formula, case, theory, remark, "lower-bound log₁₀ uptake-rate ratio, TiN(100)/HfO2, at 400 °C", upper limit of log10 of the uptake rate on TiN(100) over that on HfO2 at 400 °C
"bare TiN(100) vs. a-HfO2, σ(OH) = 6.7 nm⁻²", "initial uptake of MoO2Cl2 after the inhibitor acetylacetone (enol) (100 Pa; a full layer wherever it stays), precursor at 10 Pa", transition-state theory on r2SCAN+rVV10 (no better than guessing on published processes), "this method missed its lab check on sticking probabilities; first steps on ideal surfaces, not a film's selectivity; one patch of a glass that a learned potential made; the limits are for a further step that takes 1 s or no time; this approach missed its lab check on selectivity; uptake on HfO2 is rough", -4.5, -1.3